Simulation summary

formula  space group  system  method  remark  result
CoSi2  Fm-3m  Sn on Co's site, rich limits set by the pure elements or spontaneous vacancies, ignoring other compounds  PBEsol on r2SCAN geometries  not checked against measurements  heat of solution of bulk tin at the Co-rich limit 4.06 eV; heat of solution of bulk tin at the Si-rich limit 2.32 eV
the reaction CH3CH2OH* → CH3CH2O* + H* on Mo(110) precovered with 5.3 Br per nm²  -  1.12 nm² cell  optB88-vdW//rev-vdW-DF2  the same calculation in rev-vdW-DF2 missed its lab check on clean surfaces' barriers; the layer rearranges into a higher form than its reference, and a lower one may exist; any barrier to entering the layer is left out  saddle-point energy with respect to the gaseous reactant -0.30 eV